DFT results

According to DFT-r2SCAN, orthorhombic Y4IrSe3 (space group #65) has a bulk modulus B of 71 GPa.
According to r²SCAN shifted to the HSE06 gap, orthorhombic Cu2SiTe2Se (space group #36) has a calculated absorption onset relative to the band gap of 0.28 eV, a direct absorption onset at α = 10 μm⁻¹ of 1.62 eV, an α_dir(589 nm) of 17 per μm and a maximum theoretical PV efficiency for a 0.5-micrometer-thick absorber (direct absorption only) of 24.3 %.
According to DFT-r2SCAN, orthorhombic TaFeNiPt (space group #47) has a perceptual lightness L* of 80, an a* value of 2, a color parameter b* of 0.00 and a chroma C* of 2.
At the DFT-r2SCAN level, tetragonal Sc2Ru5GaB2 (space group #127) shows an ε′(633 nm) of -0.23 and an ε_2 at 633 nm of 12.
According to DFT-r2SCAN, tetragonal TiTa (space group #123) has a DOS at E_F with SOC of 1.40 per eV per atom and a cohesive energy including spin-orbit coupling of 6.01 eV atom⁻¹.
At the DFT-r2SCAN level, CuNiCoS4 (space group Imma) shows an abs(C_Q) for Ni of 9.66 MHz, a maximum nickel nuclear quadrupole resonance (NQR) frequency of 4.83 MHz, a principal component of the electric field gradient at the cobalt site of -2.63 ×10²¹ V/m², an asymmetry parameter of the electric field gradient at Co of 0.29, an abs(C_Q) for Co of 26.7 MHz and a maximum cobalt nuclear quadrupole resonance (NQR) frequency of 5.67 MHz.
At the DFT-r2SCAN level, SrMg2Ni (space group Cmcm) shows a rigidity modulus of 18.4 GPa, a Young's modulus (Y) of 47.2 GPa, a transverse contraction ratio of 0.28, a density of 3.34 g/cm3, a bulk modulus of 34.9 GPa and a universal elastic anisotropy index of 0.53.
At the DFT-r2SCAN level, hexagonal Sr2YZn6 (space group #191) shows a ρλ product along the least favorable axis of 13.9 ×10⁻¹⁶ Ω m².